First-principles data

DFT-r2SCAN predicts that a film with its surfaces parallel to the (110) planes of GaBi (gallium bismuthide) (thickness: approx. 11 Å) (remark: doubtful: so small a gap may close between the k-points) has a calculated band gap of 0.08 eV.
DFT-PBEsol predicts that the (001) surface plane of CrB-type scandium monosilicide (12.7 Å slab) has a N(E) within ~0.2 eV of EF of 0.655 states/eV per atom.